DFT results

[rev-vdW-DF2] Sn_Te in free-standing monolayer 2H-MoTe2 (remark: not checked against measurements): formation energy when neutral (from α-Sn and solid Te) = 1.98 eV
[r2SCAN+rVV10] Nb_Mo in free-standing monolayer 2H-MoSe2 (remark: a lower bound, as the guest's own compounds aren't counted; not checked against measurements): formation energy when neutral (Mo-rich, with Nb from bcc Nb) = -0.48 eV, formation energy when neutral (Se-rich, with Nb from bcc Nb) = -2.53 eV
[rev-vdW-DF2] N on S's site beside N on S's site in the same plane in free-standing monolayer 2H-WS2 (remark: a lower bound, as the guest's own compounds aren't counted; not checked against measurements): formation energy when neutral (W-rich, with N from N2 gas) = 0.46 eV, formation energy when neutral (S-rich, with N from N2 gas) = 2.95 eV
[HSE06 hybrid DFT] O_S in free-standing monolayer 2H-MoS2 (remark: a lower bound, as the guest's own compounds aren't counted; not checked against measurements): formation energy when neutral (Mo-rich, with O from O2 gas) = -2.48 eV, formation energy when neutral (S-rich, with O from O2 gas) = -1.01 eV
[HSE06 hybrid DFT] (OH)_Se substitutional defect in an isolated InSe monolayer (remark: not checked against measurements): formation energy when neutral (from O2 gas, H2 gas and solid Se) = -0.33 eV
[rev-vdW-DF2] NH2 on Se's site in free-standing monolayer 2H-WSe2 (remark: a lower bound, as the guest's own compounds aren't counted; not checked against measurements): formation energy when neutral (W-rich, with N from N2 gas and H from H2 gas) = 0.38 eV, formation energy when neutral (Se-rich, with N from N2 gas and H from H2 gas) = 1.12 eV
[rev-vdW-DF2] I on S's site in free-standing monolayer 1T-SnS2 (remark: a carrier spreads over the cell; a lower bound, as the guest's own compounds aren't counted; not checked against measurements): formation energy when neutral (Sn-rich, with I from solid I) = 0.04 eV, formation energy when neutral (S-rich, with I from solid I) = 0.60 eV
[rev-vdW-DF2] palladium adatom on free-standing single-layer 1T-HfS2 (remark: not checked against measurements): formation energy when neutral (from fcc Pd) = 0.61 eV
[HSE06 hybrid DFT] an adatom of Hf on free-standing monolayer h-BN (remark: not checked against measurements): formation energy when neutral (from hcp Hf) = 5.79 eV
[HSE06 hybrid DFT] N_S substitutional impurity in free-standing monolayer SnS with a puckered honeycomb lattice (remark: not checked against measurements): formation energy when neutral (from N2 gas and α-S) = 2.94 eV